DFT results

[DFT (PBEsol)] AlGa2P3 (I-4m2, #119), at a pressure of 3 GPa: volume = 19.6 Å³/atom
[rSCAN] Cu2Rh3Al5 (P4/mmm): density of states within about 0.2 eV of the Fermi level = 0.262 states/eV per atom